DFT results

According to LDA, Fe<sub>4</sub>SeTe<sub>3</sub> in P4mm (-3% uniaxial strain along [100]) has an average DOS within approximately ±0.2 eV of the Fermi level of 0.658 states/eV per atom, a spin polarization ratio near the Fermi energy of 20.22 % and a largest single-site spin moment (m<sub>max</sub>) of 2.312 Bohr magnetons. According to GGA-PBEsol, MgSnSe<sub>2</sub> in P4/mmm has an average DOS within approximately ±0.2 eV of the Fermi level of 0.079 states/eV per atom, a Voigt–Reuss–Hill shear modulus of 33.10 GPa, a Hill-averaged Young's modulus of 83.61 GPa, an elastic stiffness c11 of 100.8 GPa, an elastic stiffness c12 of 57.99 GPa and an elastic stiffness c13 of 18.20 GPa. At the r²SCAN level, CoFe<sub>7</sub>N<sub>2</sub> in P4/mmm shows an average DOS within approximately ±0.2 eV of the Fermi level of 0.678 states/eV per atom, a spin polarization ratio near the Fermi energy of -74.28 % and a largest single-site spin moment (m<sub>max</sub>) of 3.082 Bohr magnetons. According to GGA-PBEsol, ZrLiPb<sub>2</sub> in P4/nmm (on the lattice of ZrCuPb2) has an average DOS within approximately ±0.2 eV of the Fermi level of 0.514 states/eV per atom. At the optB88-vdW level, mercury sulfide in P3<sub>1</sub>21 (at 4 GPa) shows an average DOS within approximately ±0.2 eV of the Fermi level of 0.433 states/eV per atom. At the GGA-PBE level, WCrAl<sub>8</sub> in C2/m shows an average DOS within approximately ±0.2 eV of the Fermi level of 0.417 states/eV per atom, a spin polarization ratio near the Fermi energy of 7.53 % and a largest single-site spin moment (m<sub>max</sub>) of 0.894 Bohr magnetons. At the GGA-PBE level, CrMoC<sub>2</sub> in P4/mmm (on the lattice of CrTaC2) shows an average DOS within approximately ±0.2 eV of the Fermi level of 0.424 states/eV per atom, a mean carrier speed at the Fermi energy of 4.112 10⁵ m/s, a spin polarization ratio near the Fermi energy of -5.55 % and a largest single-site spin moment (m<sub>max</sub>) of 2.324 Bohr magnetons. According to LDA, alpha-zirconium has an average DOS within approximately ±0.2 eV of the Fermi level of 1.041 states/eV per atom. At the GGA-PBEsol level, ZrNbCN in R3m shows an average DOS within approximately ±0.2 eV of the Fermi level of 0.326 states/eV per atom, a mean carrier speed at the Fermi energy of 6.778 10⁵ m/s, a Drude plasma energy ħω_p averaged over directions of 6.317 eV, a free-carrier plasma energy in the ab plane of 6.795 eV, an ω<sub>p</sub> ∥ c of 5.230 eV and a direction-averaged ρλ of 9.285 10⁻¹⁶ Ω m². At the GGA-PBEsol level, InAl2As2Bi in P3m1 shows an average DOS within approximately ±0.2 eV of the Fermi level of 0.200 states/eV per atom, a Voigt–Reuss–Hill shear modulus of 18.64 GPa, a Hill-averaged Young's modulus of 49.78 GPa, an elastic stiffness c11 of 76.88 GPa, an elastic stiffness c12 of 33.47 GPa and an elastic stiffness c13 of 35.13 GPa. At the LDA level, Ni<sub>4</sub>AgZn<sub>5</sub> in P4/mmm (-0.75% uniaxial strain along [110]) shows an average DOS within approximately ±0.2 eV of the Fermi level of 0.339 states/eV per atom. According to PBEsol+D3(BJ), BeGeCTe in I2<sub>1</sub>2<sub>1</sub>2<sub>1</sub> (remark: doubtful) has an average DOS within approximately ±0.2 eV of the Fermi level of 0.136 states/eV per atom. At the LAK level, Pb<sub>2</sub>CGe in P6<sub>3</sub>mc shows an average DOS within approximately ±0.2 eV of the Fermi level of 0.336 states/eV per atom. According to GGA-PBEsol, Pb<sub>2</sub>Bi in P6/mmm (remark: doubtful) has an average DOS within approximately ±0.2 eV of the Fermi level of 0.667 states/eV per atom and a mean carrier speed at the Fermi energy of 9.578 10⁵ m/s. According to GGA-PBE, magnesium in R-3m has an average DOS within approximately ±0.2 eV of the Fermi level of 0.399 states/eV per atom and an E − E<sub>hcp</sub> of 5.21 meV per atom. According to GGA-PBEsol, Sr2ZrNbO6 in P4/mmm has an average DOS within approximately ±0.2 eV of the Fermi level of 0.215 states/eV per atom.